Computed values

Task: estimate the PET-MAD-S 1.6 (machine-learned potential) result for ZnAl2O4 spinel in Fd-3m (-1.5% biaxial strain in the (001) plane).
Answer: E_strain 3.846 meV/atom and average in-plane stress (tensile positive) -4.425 GPa